Simulation summary

r2SCAN+rVV10 run on Na₂SnS₂ (Pbcn, orthorhombic) finished: K0 = 26 GPa
DFT-r2SCAN run on Li₂Ni₅O₉ (P1, triclinic) finished: K0 = 118 GPa
r2SCAN+rVV10 run on Na₃HgBi (P2₁/m, monoclinic) finished: K0 = 21 GPa
r2SCAN+U run on MgMn₂Rh₂O₈ (Imm2, orthorhombic) finished: K0 = 141 GPa
DFT-r2SCAN run on Cd4In2O7 (P63/mmc) finished: K0 = 127 GPa
r2SCAN+U+rVV10 run on Li₅Cu₂Fe₅O₁₂ (C2, monoclinic) finished: K0 = 141 GPa
DFT-r2SCAN run on spinel mercury indium sulfide finished: K0 = 72 GPa
DFT-r2SCAN run on PdZn₂ (Cmm2, orthorhombic) finished: K0 = 138 GPa
DFT-r2SCAN run on Tm₃Ir (Pnma, orthorhombic) finished: K0 = 71 GPa
DFT-r2SCAN run on Cu₂SiTe₃ (Cc, monoclinic) finished: K0 = 58 GPa
DFT-r2SCAN run on Fe3Ni (Cmmm) finished: K0 = 182 GPa
r2SCAN+rVV10 run on CuHg2AlTe4 (I-42m) finished: K0 = 50 GPa